First-principles data

| Formula | Symmetry | Theory | D(E) averaged from about 0.4 eV below to about 0.4 eV above E_F [states/eV per atom] |
|---|---|---|---|
| IrMo12Ni2Rh | Fm-3 | DFT-r2SCAN | 1.097 |